{"formula": "PdAl", "sg": "P213", "case": "(201) surface, outer planes as cut: Pd/Pd/Pd/Al at depths of 0.0/0.4/0.6/0.8 Å", "xc": "r2SCAN+rVV10//rev-vdW-DF2", "remark": "not checked against measurements", "surface energy (at mid-range chemical potentials) [J/m2]": 2.24}